DFT results

Q: What does HSE06 give for MnPdF4 (space group Cmmm)?
A: The volume is 13.7 Å^3/atom.

Task: estimate the r²SCAN+rVV10 result for CsLuF4 (space group P4/mbm).
Answer: volume 19.2 Å^3/atom

Task: estimate the PBE result for Bi2O2S (space group Pnnm).
Answer: volume 18.7 Å^3/atom

Task: estimate the r²SCAN result for Ta2RuOsP2 (space group Pmc21).
Answer: volume 14.1 Å^3/atom